Calculated properties

C15 CaPt$_2$, (3 3 1) slab by r2SCAN => surface formation energy 1.4 J m⁻²
Sc3CoP2 (space group Pnma) by r2SCAN => density 4.23 g/cm³, decomposition energy ΔE$_d$ (compound minus competing phases) 0 meV/atom, cohesive energy per atom 5.16 eV per atom, DOS at the Fermi level 0.39 per eV per atom
Ni$_2$TaGa (space group #225), (1 1 0) slab, no spin by r2SCAN => electron work function 4.5 eV
monoclinic LiYO2 (space group P21/c) by r2SCAN => bulk modulus B 112 GPa
Y$_{12}$Co$_6$Ge (space group #204) by r2SCAN => modulus of rigidity (G) 34 GPa, Young's modulus of elasticity 84 GPa
MgFe(CO$_3$)$_2$ (space group #148) by r2SCAN => density 3.51 g/cm³, decomposition energy ΔE$_d$ (compound minus competing phases) 12 meV/atom, cohesive energy per atom 5.69 eV per atom [lab value: MgFe(CO3)2 (pistomesite, R-3c): density 3.42 g/cm³ (single crystal)]
Tl$_2$MoF$_5$ (space group #62) by r2SCAN+U => ΔH$_f$ -2.4 eV per atom
AgMgGaSe3 (space group Cm) by DD-r2SCANH with spin-orbit coupling => DD-r²SCANH E$_g$(min. direct) − E$_g$(fundamental) 0.05 eV
La$_3$Si$_5$ (space group #190) by r2SCAN => ΔH$_f$ -0.8 eV per atom
Be3(PO4)2·2H2O (space group C2/c) by r2SCAN+rVV10 => modulus of rigidity (G) 42 GPa, Young's modulus of elasticity 101 GPa
CrHfF$_6$ (space group #139) by spin-polarised G₀W₀@HSE06 => energy of the lowest unoccupied d state relative to the CBM (G0W0 on HSE06) 0.49 eV
half-Heusler YPdSb by r2SCAN+rVV10 => ΔH$_f$ -1.2 eV per atom
Ag$_2$MgSiSe$_3$S (space group #7) by HSE06 => computed band gap 2.4 eV
Mg$_3$Sb$_2$ (magnesium antimonide) (space group #164) by r2SCAN => ΔH$_f$ -0.5 eV per atom [lab value: formation enthalpy -300 kJ/mol (hexagonal, 298 K)]
AgSn$_3$Te$_4$ (space group #221) by r2SCAN+rVV10 => density 6.85 g/cm³, decomposition energy ΔE$_d$ (compound minus competing phases) 41 meV/atom, cohesive energy per atom 3.15 eV per atom, DOS at the Fermi level 0.41 per eV per atom
BeGeAs2 (space group I-42d) by HSEsol => computed band gap 1.2 eV
CeNiC$_2$ (space group #38), double counting: fixed, bands: r2scan, kelvin: 600 by r2SCAN+DMFT at 600 K with a fixed double counting and no 4f levels on trivalent Ce => relative DMFT spectral weight of the magnetic ions at the poorer gap edge (taken as 0 for no gap or a gap set by a wide band) 0.00 %
SrNb2O6 (space group C2/c) by r2SCAN => net spin moment 0.0 μ_B/atom
Rb$_2$K$_2$OBr$_2$ (space group #139) by HSE06 => computed minimum direct band gap 2.14 eV
NbMo2O6 (space group P42/mnm) by HSE06 => computed minimum direct band gap 1.01 eV
ZrAl$_2$Ge (space group #139) by r2SCAN => density 5.23 g/cm³, decomposition energy ΔE$_d$ (compound minus competing phases) 36 meV/atom, cohesive energy per atom 4.66 eV per atom, DOS at the Fermi level 0.40 per eV per atom
TeBrCl (space group #14), (1 0 -2) slab by r2SCAN+rVV10 (remark: perhaps lowered by a distortion) => surface formation energy 0.2 J m⁻²
Y$_3$Ir (space group #62), (1 1 1) slab by r2SCAN => electron work function 2.9 eV
Fe$_8$Pt (space group #139) by r2SCAN => density 9.71 g/cm³, decomposition energy ΔE$_d$ (compound minus competing phases) 32 meV/atom, cohesive energy per atom 4.86 eV per atom, DOS at the Fermi level 0.53 per eV per atom
Ca$_2$Fe$_7$O$_{11}$ (space group #12) by HSE06 => ΔH$_f$ -2.0 eV per atom
CdZnSn$_2$Sb$_4$ (space group #82) by HSE06 with spin-orbit coupling => E$_g$,dir − E$_g$ (HSE06+SOC) 0.00 eV, spin–orbit lowering of the HSE06 gap E$_g$ 0.25 eV, HSE06 band gap without SOC 0.32 eV
AlSiS (space group #166) by r2SCAN+rVV10 => density 2.26 g/cm³, decomposition energy ΔE$_d$ (compound minus competing phases) 24 meV/atom, cohesive energy per atom 4.56 eV per atom
YGa$_3$S$_6$ (space group #148) by r2SCAN => bulk modulus B 67 GPa
Ag$_2$GeS$_3$ (space group #36) by AMSET (on r2SCAN's bands) => μ$_n$ in the cell 245.2 cm2/V·s, hole mobility in the cell 14.9 cm2/V·s
Zn4MnSe4S (space group Imm2) by r2SCAN => ΔH$_f$ -0.9 eV per atom
Ba$_3$Al$_2$O$_5$F$_2$ (space group #139) by r2SCAN => density 5.76 g/cm³, decomposition energy ΔE$_d$ (compound minus competing phases) 101 meV/atom, cohesive energy per atom 5.81 eV per atom
Fe3Pd13 (space group P4/mmm) by r2SCAN => modulus of rigidity (G) 66 GPa, Young's modulus of elasticity 178 GPa